Calculations on substitutional Ni on the B site in c-BN (neutral, 3 unpaired electrons) with r2SCAN yield a radial distance R of the 4 nearest N atoms from Ni of 1.79 Å and a stretching force constant between nickel and each of its 4 nearest nitrogen atoms of 19.3 eV/Å².